DFT results

At the r2SCAN+rVV10 level, the Sc3Ge7 (131) surface (space group Cmmm, orthorhombic) shows an E_surf of 1.1 J/m².